Calculated properties

* BiIn4Te2 [I41/amd], P substituting for Te (PTe), 1 in every 8 substituted: DFT (LDA) calculated gap between the highest occupied and lowest unoccupied levels 0.000 eV
* ε-tungsten semicarbide, Mg substituting for W (MgW), 1 in every 18 substituted: rev-vdW-DF2 density of states within about 0.4 eV of the Fermi energy 0.485 states/eV per atom
* WCr, (001) film, about 12 Å thick, with Mo for the outermost W: DFT-r2SCAN calculated band-gap energy 0.00 eV
* Ga4Co2Mn [P4/mmm], neutral missing Ga atom (VGa), simulation box of 28 atoms: DFT-r2SCAN density of states within about 0.4 eV of the Fermi energy 0.488 states/eV per atom, maximum local spin moment 3.466 μB
* Ruddlesden-Popper ZrBa2O4, Ta substituting for Ba (TaBa), 1 in every 10 substituted: SOGGA (remark: doubtful: the moment doesn't fit the electron count, so bands are partly filled on this k-mesh) calculated widest gap in the density of states around EF 3.146 eV, calculated gap between the highest occupied and lowest unoccupied levels 0.000 eV
* CaAg5F8 [I-4], C substituting for F (2-fold site), 1 in 16: DFT-r2SCAN density of states within about 0.4 eV of the Fermi energy 0.258 states/eV per atom
* AgTi2ZrN [P4/mmm], Hf substituting for Zr (HfZr), 12.5% Hf-doped: DFT-r2SCAN lattice parameter a 4.152 Å, lattice constant c 4.444 Å, mean dopant-site bond length (CN = 2) 2.199 Å, relative change in volume per atom -0.191 %
* Si4C [I41/amd], As substituting for Si (AsSi) (next to 2 C), 1 in every 40 substituted: DFT-PBEsol ΔE_sub 0.64 eV
* tantalum triselenide [P21/m], Sr substituting for Ta (SrTa) (site 1 of 2), 1 in every 12 substituted: rVV10 ΔE_sub 0.41 eV
* NiPtMo6 [P4/mmm]: SG4 density of states within about 0.4 eV of the Fermi energy 0.899 states/eV per atom
* Cu6Ag [Immm], (110) face, film thickness 4.2 Å: DFT (LDA) E_vac − EF 5.09 eV
* Al8C3N4 [R-3m], P substituting for C (PC) (6-fold site), 1 in every 9 substituted: optPBE-vdW (remark: doubtful: it includes the strain energy of another functional's geometry) ΔE_sub 2.02 eV
* PtRb4As2 [R-3m], Te substituting for As (TeAs), 1 in every 8 substituted: PET-OMat-S (machine-learned potential) ΔE_sub -1.32 eV
* FeBaO3 [Pm-3m], Y substituting for Ba (YBa), 1 in every 7 substituted: DFT-HSE06 (remark: doubtful: it includes the strain energy of another functional's geometry) ΔE_sub -3.28 eV
* ordered SiTe1.5S0.5 [P1]: r2SCAN+D3(BJ) (remark: doubtful: the cell and its end members may not have kept one structure) ΔH_mix relative to SiS2 (Ibam) and SiTe2 (Ibam) 25.62 meV atom⁻¹
* BiCuBaSe3 [P21/m], (010) face, film thickness 6.2 Å: AM05 ionization potential (IP) 4.05 eV